InGaZnO4 with an amorphous structure, O atom (bonded to 2 In and 1 Zn; 3.92 Å from the defect) at interstitial H (charge +1; as a hydroxyl; nearest metals In at 2.5 Å, In at 2.7 Å, Ga at 2.7 Å, Ga at 2.9 Å and In at 3.1 Å) | LAK on r2SCAN geometries (remark: such values missed their lab check; a learned potential made the glass) | quadrupole coupling C_Q of ¹⁷O: 5.31 MHz